Simulation summary

Q: What does binary-encounter-Bethe (BEB) theory on G0W0 levels//ωB97X-D3(BJ) give for gaseous Y(NMe2)3 (name: tris(dimethylamido)yttrium) (remark: not checked against measurements)?
A: The total electron impact ionisation cross-section at 8 eV is 0.139 Å², the total electron impact ionisation cross-section at 10 eV is 1.43 Å², the total electron impact ionisation cross-section at 12 eV is 3.15 Å², the total electron impact ionisation cross-section at 15 eV is 6.39 Å², the total electron impact ionisation cross-section at 20 eV is 13.4 Å² and the total electron impact ionisation cross-section at 30 eV is 23.1 Å².

Q: What does binary-encounter-Bethe (BEB) theory on G0W0 levels//ωB97X-D3(BJ) give for gaseous Ru(Me-amd) (name: (N,N'-dimethylacetamidinato)ruthenium) (remark: not checked against measurements; a ground state's spin is unsure)?
A: The total electron impact ionisation cross-section at 8 eV is 0.646 Å², the total electron impact ionisation cross-section at 10 eV is 2.15 Å², the total electron impact ionisation cross-section at 12 eV is 3.95 Å², the total electron impact ionisation cross-section at 15 eV is 6.88 Å², the total electron impact ionisation cross-section at 20 eV is 12.2 Å² and the total electron impact ionisation cross-section at 30 eV is 19.1 Å².

Q: What does binary-encounter-Bethe (BEB) theory on Hartree-Fock orbitals with an ωB97M-V threshold give for gaseous Co(CO)2(NO)(thf) (name: dicarbonyl(nitrosyl)(tetrahydrofuran)cobalt) (remark: not checked against measurements; its ionization threshold is unsure; Hartree-Fock's electronic state differs from DFT's, so it's rougher; spin-contaminated)?
A: The total electron impact ionisation cross-section at 8 eV is 0.156 Å², the total electron impact ionisation cross-section at 10 eV is 0.536 Å², the total electron impact ionisation cross-section at 12 eV is 1.03 Å², the total electron impact ionisation cross-section at 15 eV is 2.08 Å², the total electron impact ionisation cross-section at 20 eV is 5.17 Å² and the total electron impact ionisation cross-section at 30 eV is 11.6 Å².

Q: What does binary-encounter-Bethe (BEB) theory on Hartree-Fock orbitals with an ωB97M-V threshold give for gaseous V(NMe2)2 (name: bis(dimethylamido)vanadium) (remark: not checked against measurements)?
A: The total electron impact ionisation cross-section at 8 eV is 0.151 Å² and the total electron impact ionisation cross-section at 10 eV is 0.745 Å².